- Ta4NbB6 (space group Cmmm): DFT-r2SCAN imaginary part of the interband dielectric function at 0.5 eV 69, imaginary part of the interband dielectric function at 0.75 eV 49, imaginary part of the interband dielectric function at 1 eV 34, imaginary part of the interband dielectric function at 1.25 eV 28, imaginary part of the interband dielectric function at 1.5 eV 24, imaginary part of the interband dielectric function at 2 eV 20
- CuC10N3H9Cl2 (space group C2): r2SCAN+rVV10 saturation magnetization 0.044 T
- SrIr2Al5 (space group Immm): DFT-r2SCAN spectral extent of optical hyperbolicity 0.00 eV, mean imaginary dielectric constant ε₂ due to interband transitions at wavelengths of 800 to 2500 nm 35
- TiAgAl2 (space group P4/mmm): DFT-r2SCAN shear modulus G 65.6 GPa, elastic modulus 166 GPa, Poisson's coefficient ν 0.27, ρ_calc 5.46 g/cm³, bulk modulus −V(∂P/∂V) 119 GPa, universal anisotropy index A^U 0.46
- Tl2MnCl6 (space group Fm-3m): r2SCAN+U+rVV10 conduction-band density-of-states effective mass 1.1 mₑ, electron effective density of states (Nc) at 300 K 3.1e+19 per cm³, gap to the next-higher conduction band in the same spin channel 0.33 eV, m_h 1.0 mₑ, hole DOS effective mass 2.2 mₑ, 300 K effective density of valence-band states N_V 8.1e+19 per cm³
- La2GeO4Se (space group Pbcm): DFT-r2SCAN electron effective mass m* 6.10 mₑ
- PdAg2Zn6 (space group P-62m): DFT-r2SCAN CIELAB lightness L* 85, colour parameter a* 6, CIE 1976 b* coordinate 3, CIE 1976 a,b chroma 7
- bismuth sulfate (space group R-3c): DFT-HSE06 calculated lowest direct bandgap 5.38 eV, calculated energy gap including spin-orbit interaction 4.17 eV, calculated smallest same-k valence-to-conduction gap with SOC 4.17 eV